DFT results

formula; space group; system; theory; remark; result
ordered VGe0.5Si1.5; P4mm, tetragonal; -; DFT (r2SCAN); -; "modulus of rigidity 132 GPa; elastic modulus 315 GPa"
ordered Mg0.25Cd0.25Zn0.5Te; Pm, monoclinic; -; r²SCAN+rVV10; -; E_form -0.63 eV per atom
BaSeF; C2/m; (112) surface; DFT (r2SCAN); perhaps lowered by a distortion; surface formation energy 0.26 J m⁻²
ThScGe2; Pmmn; -; DFT (r2SCAN); -; E_form -0.76 eV per atom